[r2SCAN] an O vacancy near the interface of HfO2/SiO2 on Si(110), 0.5 Å into the amorphous SiO2 from interface 1, the upper (110) face of Si against SiO2, total charge 0, reaction: Si-Si + H2O → Si-OH + H-Si (remark: one path at one site in one model; not checked against measurements): energy of the initial state relative to the neutral site alone and H2O in the gas = -0.17 eV, energy of the final state relative to the neutral site alone and H2O in the gas = -0.83 eV